- amorphous Fe64B29Sc7: r²SCAN (remark: a learned potential made the glass; this method failed its lab check) vibrational thermal conductivity at 300 K 0.83 W/(m K)
- amorphous Fe49Co20Al16B15: r²SCAN (remark: a learned potential made the glass; this method failed its lab check) vibrational thermal conductivity at 300 K 0.84 W/(m K)
- amorphous Co77P23: r²SCAN (remark: a learned potential made the glass; this method failed its lab check) vibrational thermal conductivity at 300 K 0.86 W/(m K)
- amorphous Co73B21Mo6: r²SCAN (remark: a learned potential made the glass; this method failed its lab check) vibrational thermal conductivity at 300 K 0.94 W/(m K)
- amorphous Co67Ta18Si15: r²SCAN (remark: a learned potential made the glass; some cells are partly ordered; this method failed its lab check) vibrational thermal conductivity at 300 K 0.64 W/(m K)
- amorphous Co45B34Fe21: r²SCAN (remark: a learned potential made the glass; this method failed its lab check) vibrational thermal conductivity at 300 K 0.88 W/(m K)
- amorphous Fe72B19Ti9: r²SCAN (remark: a learned potential made the glass; this method failed its lab check) vibrational thermal conductivity at 300 K 0.91 W/(m K)
- amorphous Fe58B35W7: r²SCAN (remark: a learned potential made the glass; this method failed its lab check) vibrational thermal conductivity at 300 K 0.71 W/(m K)
- amorphous Fe82Nb18: r²SCAN (remark: a learned potential made the glass; this method failed its lab check) vibrational thermal conductivity at 300 K 0.83 W/(m K)
- amorphous Fe78B13Co9: r²SCAN (remark: a learned potential made the glass; some cells are partly ordered; this method failed its lab check) vibrational thermal conductivity at 300 K 0.97 W/(m K)
- amorphous Fe59Co21P20: r²SCAN (remark: a learned potential made the glass; this method failed its lab check) vibrational thermal conductivity at 300 K 0.87 W/(m K)
- amorphous Fe68B12Ni12C8: r²SCAN (remark: a learned potential made the glass; this method failed its lab check) vibrational thermal conductivity at 300 K 0.91 W/(m K)